With SevenNet-0 (machine-learned potential), we obtain for Mn₂Fe₂Ni in I4mm, No. 107 a volume of 11 Å³/atom. Calculations on Ca₃SbBr₂Cl in P4/mmm, No. 123 with GGA-PBEsol yield a compression modulus of 34 GPa. Calculations on HfNiPb in F-43m, No. 216 with PET-OMat-S (machine-learned potential) yield a lowest optical-branch frequency at the BZ center (negative for an imaginary mode) of 136.5 cm-1, an average lattice thermal conductivity at room temperature of 13.43 W m-1 K-1 and a mean phonon thermal conductivity κ_ph at room temperature, excluding phonon-isotope scattering of 13.53 W m-1 K-1. With TM, we obtain for BaLaNO in R3m, No. 160 ((10-10)-plane biaxial strain: +0.5%) a volume of 20 Å³/atom. With r²SCAN, we obtain for GaAlN2 in P4/nmm (at 8 GPa) a volume of 9 Å³/atom. Calculations on MnAl in Pm-3m, No. 221 ((110)-plane biaxial strain: +0.8%) with GGA-PBEsol yield a volume of 12 Å³/atom. Calculations on Ca₃SeC₃ in P-6m2, No. 187 (under uniaxial strain of -0.75% in the [0001] direction) with GGA-PBEsol yield a lowest optical-branch frequency at the BZ center (negative for an imaginary mode) of 80.20 cm-1. With LDA, we obtain for KHCl2 in I4/mcm a volume of 21 Å³/atom. With PET-OMAD-S (machine-learned potential), we obtain for BaPdCuGa in R3m, No. 160 a formation enthalpy of -0.4 eV atom⁻¹. Calculations on Ba₂AlTaO₆ in P4/mmm, No. 123 with PET-OMAD-S (machine-learned potential) (remark: without LO-TO splitting) yield a top zone-centre optical mode of 693 cm-1. With r²SCAN, we obtain for Ru₅Ga in Cmmm, No. 65 a compression modulus of 270 GPa. With SevenNet-0 (machine-learned potential), we obtain for KPS in P21/m (remark: without LO-TO splitting) a top zone-centre optical mode of 515 cm-1. Calculations on ZnTi₅ in P-6m2, No. 187 with HSE yield an electronic density of states near the Fermi level (within about 0.2 eV) of 0.483 states/eV per atom. With LDA, we obtain for RbCdClBr₂ in P2₁/m, No. 11 ((001)-plane biaxial strain: +1.5%) a computed direct gap E_g,dir of 2.773 eV. With TM, we obtain for RuCu2Ag in F-43m an electronic density of states near the Fermi level (within about 0.2 eV) of 1.106 states/eV per atom, a mean Fermi speed of 1.792 10⁵ m/s, a spin polarization near E_F of -68.70 % and a maximum local spin moment of 1.326 Bohr magnetons. Calculations on BaLaAuS3 in Cmcm with GGA-PBEsol yield a transverse wave speed c_T in a polycrystalline solid of 1.752 km s⁻¹ and a Debye temperature from elastic constants of 200.5 K. Calculations on Ta₆PtAg in Pm-3, No. 200 with HSE yield a computed band gap of 0.0 eV. Calculations on Sc₂NbSi₂ in P4/mbm, No. 127 with GGA-PBEsol yield a volume of 17 Å³/atom. Calculations on ordered K₀.₅Li₀.₅F in C2/m, No. 12 with HSE yield a volume of 15 Å³/atom. Calculations on Fe₆Ni₃SiGe₂ in Imm2, No. 44 with vdW-DF2 yield an electronic density of states near the Fermi level (within about 0.4 eV) of 0.723 states/eV per atom, a spin polarization near E_F of -39.62 % and a maximum local spin moment of 2.706 Bohr magnetons. Calculations on HfFeNiSi2 in I-4m2 (-2.4% uniaxial strain along [001], other dimensions held) with HSE yield an electronic density of states near the Fermi level (within about 0.2 eV) of 0.290 states/eV per atom, a strain energy of 8.689 meV per atom and a uniaxial stress (tension positive) of -9.152 GPa. With r2SCAN+rVV10, we obtain for Ge₃S₂SeTe₃ in R3, No. 146 (constrained to the Hf₃S₂SeTe₃ lattice) an electronic density of states near the Fermi level (within about 0.2 eV) of 0.550 states/eV per atom. Calculations on ScRhAu₂ in P4/mmm, No. 123 with mBEEF (remark: doubtful) yield a mean Fermi speed of 4.874 10⁵ m/s. With PET-OMat-S (machine-learned potential), we obtain for Fe₂CoPd in Cmmm, No. 65 a formation enthalpy of 0.0 eV atom⁻¹.